Crystal & Space group & Case & Functional & Remark & Result \\
\hline
ZrB2 & P6/mmm & interstitial Ir & r2SCAN & not checked against measurements; may not be converged with the cell's size; it pushes an atom of B off its site & solution energy (against bulk Ir) 7.55 eV \\
interstitial F in the subsurface of Al-terminated θ-CuAl$_{2}$(001) & - & 1.4 F/nm², most stable site at a depth of 2.15–5 Å & BEEF-vdW on rescaled rev-vdW-DF2 geometries & the same calculation in rev-vdW-DF2 missed its lab check on pure metals & absorption energy (F taken from gaseous HF minus ½ H2, negative if exothermic) -0.33 eV \\
hydroxylated monoclinic ZrO$_{2}$ (001) facet with 7.5 μ-OH groups per nm² & - & Ti atom (in C9H21O3Ti; bonded to 3 O, and to 3 O of the surface) of the adsorbed product of the step O-H* + Ti(OiPr)4 → O-Ti(OiPr)3* + iPrOH, coverage 0.93 × 10¹⁴ cm⁻² & r2SCAN on r2SCAN+rVV10 geometries & the product may have lower forms & Bader charge of Ti (ground state) 2.30 e; Bader charge of Ti (with the core hole, counting its charge) 2.08 e; adsorbate's gain of Bader electrons with the core hole (which overstates the charge transfer) 0.44 \\
the third transition state in the aqueous cleavage of the Ge-Ge bond of Ge(GeH3)(OH)2-GeH3 (a cluster model of germanium) by HF2⁻ & - & 4 further explicit waters, etchant at 1 mol/L, associative path; at this point: H transfer & ωB97M-V/SMD//B3LYP-D4 & - & intrinsic atomic orbital charge on the central Ge 1.38 e; intrinsic atomic orbital charge on the leaving Ge -0.17 e \\
thermal ALD of Ni on Ni(111) from Ni(CH2CHCH2)2, then H2 & - & doses: 10 Pa for 2 s then 100 Pa for 10 s, with 5 s purges & a mean-field microkinetic model on RPBE//rev-vdW-DF2 (worse than guessing on published processes) & this model missed its lab check; the model has no sink for the precursor's carbon, so any that stays limits growth; no growth of Ni; that may be false, as this functional puts deposition too far uphill & net Ni growth per cycle (100 °C) 0.00 atoms/nm²; net Ni growth per cycle (200 °C) 0.0061 atoms/nm²; net Ni growth per cycle (300 °C) 0.019 atoms/nm²; net Ni growth per cycle (400 °C) 0.045 atoms/nm² \\
excess Hf atom in non-crystalline Ru$_{80}$P$_{20}$ & - & inserted into the largest voids, then relaxed, average over sites & RPBE on r2SCAN geometries & the same calculation in r2SCAN missed its lab check; a learned potential made the glass; other atoms move most in some hops; single hops understate the barrier to diffusion & barrier of the easiest single hop 1.84 eV \\
dimer-reconstructed Si(100)-(2×1) surface with each dimer atom capped by one H & - & etch step (*Si)2(*SiH)SiCl + Cl(g) → (*Si)(*SiH)SiCl2 + *Si• (Cl• breaking the Si-Si back bond), 1.18 nm² slab cell & HSE06-D3(BJ)//r2SCAN+rVV10 with a CCSD(T) cluster correction & not checked against measurements; without the halogen atom's spin-orbit coupling & reaction energy (from the separated reactants to the product) -1.40 eV \\
rhombohedral TiBaO$_{3}$ & R3m & Si substituting for Ba (SiBa) & HSE06 & - & distance from the Si atom to its nearest neighbour, O (charge +2) 1.64 Å; displacement of the Si atom from the lattice site (charge +2) 1.35 Å; distance from the Si atom to its nearest neighbour, O (charge 0) 1.80 Å; displacement of the Si atom from the lattice site (charge 0) 1.03 Å; distance from the Si atom to its nearest neighbour, O (charge -1) 1.79 Å; displacement of the Si atom from the lattice site (charge -1) 1.04 Å \\